crystal	symmetry	case	method	remark	result
Hf4TiC5	R-3m	-	hybrid DFT (HSE06)	-	calculated E_g 0.00 eV
Ni₅Cu₂Sn	#139	-	SevenNet-0 (machine-learned potential)	-	Voigt–Reuss–Hill shear modulus 55.12 GPa; Young's modulus (Voigt–Reuss–Hill average) 149.7 GPa; c11 229.8 GPa; c12 140.3 GPa; c13 157.7 GPa; c33 213.3 GPa
Ge3Cl4Br2	P-3m1	-	rev-vdW-DF2	-	m_e* 0.52 m_e
C₃H₃BrN₂S₃	#11	-	rVV10	-	lowest zone-center optical phonon frequency (negative if imaginary) 10.77 cm^-1
LiICl₂	#194	-	TASK	-	photon energy at which the absorption coefficient reaches 10 μm⁻¹ 4.129 eV; reflectance at 589 nm 10.57 %; n at 589 nm 1.963; 589 nm extinction coefficient 0.006; n at 193 nm 1.034; 193 nm extinction coefficient 0.533
wolframite-type FeNbO₄	-	(001) biaxial strain, ε = -2%	MACE-MPA-0 (machine-learned potential)	-	E_strained − E_unstrained 8.304 meV/atom; half-trace of the in-plane stress tensor (compression negative) -6.028 GPa
TaIrCu₄	#216	-	DFT (PBEsol)	-	density of states N(E) averaged over approximately E_F ± 0.2 eV 0.247 states/eV per atom; Voigt–Reuss–Hill shear modulus 101.4 GPa; Young's modulus (Voigt–Reuss–Hill average) 266.3 GPa; c11 390.1 GPa; c12 161.8 GPa; c44 93.65 GPa
Fr₈Pd₄SbP₃	#44	-	DFT (r2SCAN)	-	density 6.528 g/cm3; mean nearest-neighbor separation 2.988 Å; lattice constant a 11.48 Å; b 14.27 Å; unit cell dimension c 7.530 Å; average nearest-neighbor distance at the 2-coordinate P site 2.261 Å
Hf6PdSn	P3	-	DFT (PBEsol)	-	volume per atom 20.1 A^3/atom
BiAs₇O₁₂	#1	-	PBEsol+D3	doubtful: it includes the strain energy of another functional's geometry	E_form -1.05 eV atom⁻¹
wurtzite-derived Mg₂PN₃	-	(100) biaxial strain, ε = -2.4%	SCAN	-	hole effective mass (harmonic mean over directions) 1.138 m_e
CI₂Se₄	#33	P = 6 GPa	DFT (LDA)	-	m_e* 0.31 m_e
CaPdPO₆	#149	(0001) biaxial strain, ε = -1.2%	r2SCAN+rVV10	-	volume per atom 11.2 A^3/atom
Y₅FeAg₄	#123	-	DFT (r2SCAN)	-	density of states N(E) averaged over approximately E_F ± 0.2 eV 0.884 states/eV per atom; spin polarisation near the Fermi level -23.39 %; maximum atom-resolved spin moment 2.432 μB
C10H8N2	P21/c	+1% uniaxial strain along [001]	rSCAN	-	calculated E_g 3.44 eV
Au₄Ag₃CdIn	#2	P1̄ ordered phase, 100% dissimilar pairs	DFT (PBEsol)	-	density 14.11 g/cm3; mean nearest-neighbor separation 2.887 Å; lattice constant a 5.025 Å; b 7.729 Å; unit cell dimension c 8.769 Å
CrPt	#123	-	DFT (PBEsol)	-	lattice constant a 2.655 Å; unit cell dimension c 3.818 Å; density 15.24 g/cm3; mean nearest-neighbor separation 2.655 Å; shortest bond length from Pt to its first coordination sphere 2.655 Å; longest center-to-vertex distance in the Pt coordination polyhedron 2.678 Å
Si₄CSn₃	#25	(001) biaxial strain, ε = +1%	DFT (PBEsol)	-	density of states N(E) averaged over approximately E_F ± 0.2 eV 0.210 states/eV per atom; E_strained − E_unstrained 1.290 meV/atom; half-trace of the in-plane stress tensor (compression negative) 1.021 GPa
FeNiSi	#194	-	PBEsol+SOC	-	density of states N(E) averaged over approximately E_F ± 0.2 eV 1.039 states/eV per atom; maximum atom-resolved spin moment 1.556 μB; max. abs. orbital moment on a single atom 0.076 μB
SrScSb	#139	-	LAK	doubtful: it includes the strain energy of another functional's geometry	E_form -0.82 eV atom⁻¹
MnCo₃	#187	-	PET-OMat-S (machine-learned potential)	-	c44 91.59 GPa; Voigt-Reuss-Hill Poisson ratio ν_VRH 0.010; aggregate compressional wave velocity V_P 4.859 km s⁻¹; transverse elastic wave velocity in the polycrystal 3.419 km s⁻¹; Debye temperature derived from elastic moduli 501.9 K
SrAsP₂	#2	-	DFT (LDA)	doubtful: it includes the strain energy of another functional's geometry	E_form -0.64 eV atom⁻¹
Ti₃Si₄C₇	#160	(0001) biaxial strain, ε = +2.4%	hybrid DFT (HSE06)	-	calculated E_g 1.65 eV
Au2AgSn6	C2/m	-	SevenNet-l3i5 (machine-learned potential)	without LO-TO splitting	maximum zone-center phonon frequency (no LO-TO splitting) 103 cm^-1